Compound	Symmetry	Case	Functional	Remark	EA [eV]	experiment
(11-20) ordered AlP0.5As0.5 surface	R3m	15.8 Å thick	DFT-PBEsol	-	4.51	-
(11-20) CuPt-ordered GaP0.5As0.5 surface	R3m	5.9 Å thick	PBE0@PBE	-	4.38	-
(11-20) Ga2AsBi surface	P3m1	6.5 Å thick	DFT-PBE	-	4.36	-
ZrHfS3Te	Cm	freestanding sheet, 3-layer slab	DFT-r2SCAN	doubtful	5.09	-
MoSSe	P-3m1	freestanding sheet, layer number N = 1	vdW-DF-cx	doubtful	4.36	-
Sc3SbAs2Se3Te6	-	sheet	DFT-PBE	doubtful	5.08	-
(11-20) CuPt-type In0.5Al0.5P surface	-	8.1 Å thick	DFT-r2SCAN	-	3.99	-
(11-20) Al3Ga2As4Sb surface	R3m	4.1 Å thick	DFT-PBE	-	3.69	-
(111) silicon surface	-	slab thickness 15.7 Å, H-passivated	HSE06@PBE	-	3.56	-
GaIn3Se3S	Pm	freestanding sheet, layer number N = 1	PBEsol+D3(BJ)	-	4.45	-
Sn3GeSe8	P2/m	sheet, 1 layer	r2SCAN+D3(BJ)	-	5.45	-
(001) perovskite barium zirconium sulfide surface	-	6.9 Å thick	DFT-PBEsol	-	4.39	-
Ga2In2Se3S	-	freestanding sheet	PBE+D4	doubtful	4.37	-
FeNiB2	P21/m	(010) surface, 7.5 Å film	rev-vdW-DF2	doubtful	5.51	-
Bi2Sb4Te9	Cm	freestanding sheet, layer number N = 1	PBE+D3(BJ)	-	4.23	-
NbVO5	Cm	(010) surface, 3.7 Å film	RPBE	-	4.37	-
(110) rock-salt lithium chloride surface	Fm-3m	14.3 Å thick	DFT-PBE	-	1.55	-
Sb2SeTe2	R3m	freestanding sheet, 2-layer slab	DFT (LDA)	doubtful	5.18	-
Mg2Ge3O8	-	(100) film, about 10 Å thick (on the ordered crystal's own axes)	PBE+D3(BJ)	-	2.30	-
(100) ordered Cd0.6Hg0.4Te surface	I-4m2	4.6 Å thick	PBE+D4	-	3.33	-
(11-20) AlZnScO4 surface	R3m	4.8 Å thick	DFT-r2SCAN	-	2.50	-
(110) cadmium telluride surface	-	13.9 Å thick	revPBE	-	3.76	CdTe (zinc blende, F-43m): electron affinity 4.3 eV
LaLuO3	P21/m	(100) surface, 11.9 Å film	PBE+D4	-	1.86	-
(0001) corundum-type indium oxide surface	-	7.4 Å thick	PBE0@PBE	-	4.62	In2O3 (Ia-3): electron affinity 4.5 eV